Computed values

Within r2SCAN, substitutional Si on the Al site at the Σ5 (210)[001] symmetric tilt grain boundary in L1₂-ordered Al3Sc (substitutional at the most compressed Al site, one solute per 1.12 nm²) (remark: not checked against measurements) is found to have a segregation energy E_seg (zero: solute substituting in bulk Al3Sc, negative: bound) of 0.01 eV.